Computed values

compound	symmetry	case	theory	remark	result
As1 Cl3 F6 H1 O1 P1	Pnma, orthorhombic	-	r2SCAN+rVV10	-	energy of formation -1.85 eV/atom
Mn3 Pt5	Cmmm, orthorhombic	-	r²SCAN	-	volume 14.8 Å³/atom
ReO3-type ScF₃ (110)	-	-	r2SCAN+rVV10	-	surface energy 0.90 J/m2
As4 Ca1 Hg1 Sn2	I4̄, tetragonal	-	HSE06	-	calculated band gap 0.42 eV
Bi5 La3 Mn1	P6₃/mcm, hexagonal	-	r²SCAN	-	bulk modulus 53 GPa
Ba1 Ni2 Zn9 (110)	I4₁/amd, tetragonal	no spin	r²SCAN	-	work function 3.20 eV
Ca1 Fe4 Mg1	F4̄3m, cubic	-	r²SCAN	-	bulk modulus 84 GPa
Ag2 F4 Li1 (010)	Fddd, orthorhombic	-	r²SCAN	-	work function 6.47 eV
Ga1 Ni6 Sn1	P4/mmm, tetragonal	-	r²SCAN	the magnetic order is undecided	net moment 0.00 μB/atom
Nb5Cu4Si4	I4/m	(100) surface	r²SCAN	-	surface energy 2.32 J/m2
Ga4 Sb2 Se1 Sn1	I4̄, tetragonal	-	r2SCAN+rVV10	-	density 5.43 g/cm³; energy above competing phases 58 meV/atom; cohesive energy 3.20 eV/atom
LiClO₄·3H₂O	P6₃mc, hexagonal	-	r2SCAN+rVV10	-	bulk modulus 27 GPa